First-principles data

We ran GGA-PBEsol on Mn substituting for Co (next to 9 Co and 3 Cu) in Co3Ni2Cu3 (space group R3m) (8.33% Mn) and found that its cell parameter a is 2.465 angstrom, its c-axis length is 48.99 angstrom, its ⟨d_NN⟩ (dopant site, 12-fold coordination) is 2.482 angstrom and its relative change in mean atomic volume is 0.313 %.
We ran HSE on the (010) surface of monoclinic Ca5MnP4 (space group Cm) (4.0 Å thick layer) (remark: not the ground state) and found that its valence band maximum below the vacuum level is 3.71 eV.
When the (100) surface of tetragonal CoPd3 (space group I4/mmm) (5.7 Å thick layer) is calculated with HSE, the magnetic moment per atom is 0.79 μB/atom.
We ran GGA-PBEsol on a neutral Sr interstitial in Sr2SnGe2 (space group P4/mbm) (30-atom cell, from the pure elements) (remark: doubtful: the cell's symmetry or starting geometry may have kept it from a lower structure) and found that its energy of formation is 1.93 eV.